First-principles data

We ran B1WC on Be3Zn3S5Se [P3m1] (+2% biaxial strain in the (0001) plane) and found that its computed energy band gap is 3.30 eV.
We ran DFT (LDA) on ordered Mg₀.₅Zn₀.₅Se₀.₂₅Te₀.₇₅ [P4̄m2, #115] and found that its computed energy band gap is 1.84 eV.
We ran hybrid DFT (HSE06) on ordered Cs₀.₅Rb₀.₅PF₄ [C2, #5] (on the lattice of CsRbAs2F8) and found that its computed energy band gap is 6.11 eV.
Experimentally, unstrained MoO3 (α) has a band gap of 3.0 eV (approximate, reported values vary from 2.7 to 3.2 eV). When MoO₃ [P6₃, #173] (-1.2% biaxial strain in the (10-10) plane) is calculated with B1WC, the computed energy band gap is 3.51 eV.
When RbCdCl₃ [P6₃/mmc, #194] is calculated with r2SCAN-L, the computed energy band gap is 3.90 eV.
We ran hybrid DFT (HSE06) on TiPtRu₂ [P4/mmm, #123] (on the lattice of TiPtNi2) and found that its computed energy band gap is 0.00 eV.
We ran PBE0-1/3 on 1T-Li₂NiO₂ and found that its computed energy band gap is 7.24 eV.
When In3Ga2Al2Sb7 [R3m] is calculated with PBE0, the computed energy band gap is 0.97 eV.
We ran HISS on PtCu2Al [P4/mmm] and found that its computed energy band gap is 0.00 eV.
When In0.5Al0.5N (alloy, wurtzite, P63mc) is measured, the optical gap is 2.56 eV (film, sputtered on sapphire, degenerate n-type 10^20-10^21 cm-3, Burstein-Moss shifted). When ordered In₀.₅Al₀.₅N [P4̄m2, #115] is calculated with GW (G0W0 from PBE), the computed energy band gap is 2.09 eV.
When In4Ga2P3As3 [P3m1] (at 2 GPa) is calculated with GW (G0W0 from HSE06), the computed energy band gap is 1.14 eV.
When IrRuCu₂Al₄ [Cmm2, #35] is calculated with hybrid DFT (HSE06), the computed energy band gap is 0.00 eV.
When AgAlS2 (chalcopyrite, I-42d) is measured, the band gap is 3.13 eV. We ran r2SCAN+D3(BJ)-ATM on AgAlS₂ [R3̄m, #166] and found that its computed energy band gap is 2.12 eV.
We ran hybrid DFT (HSE06) on W5Ag [Cmmm] (+2% biaxial strain in the (001) plane, other dimensions held) and found that its computed energy band gap is 0.00 eV.
We ran hybrid DFT (HSE06) on Ga₂AlN₂P [Imm2, #44] (+2.4% biaxial strain in the (001) plane) and found that its computed energy band gap is 1.27 eV.
We ran hybrid DFT (HSE06) on NiSn4 [I4/mmm] (+1.2% biaxial strain in the (001) plane) and found that its computed energy band gap is 0.00 eV.
When CaZn₃Al₄ [P4/mmm, #123] is calculated with hybrid DFT (HSE06), the computed energy band gap is 0.00 eV.
When MoRhP [P-62m] is calculated with hybrid DFT (HSE06), the computed energy band gap is 0.00 eV.
We ran HSE06+D3(BJ) on FeTaTe3 [P21/m] and found that its computed energy band gap is 0.00 eV.
We ran WC on Nb₁₀FeRe [I4/mmm, #139] and found that its computed energy band gap is 0.00 eV.
We ran hybrid DFT (HSE06) on Bi₂Sn₃As₆ [R3m, #160] and found that its computed energy band gap is 0.00 eV.
When Ba2CaTe3 [P-3m1] is calculated with WC, the computed energy band gap is 1.31 eV.
We ran DFT (r2SCAN) on Y₂AlSi₂ [Immm, #71] and found that its computed energy band gap is 0.00 eV.
We ran DFT-PBEsol on TiPdCuGa [F-43m] and found that its computed energy band gap is 0.00 eV.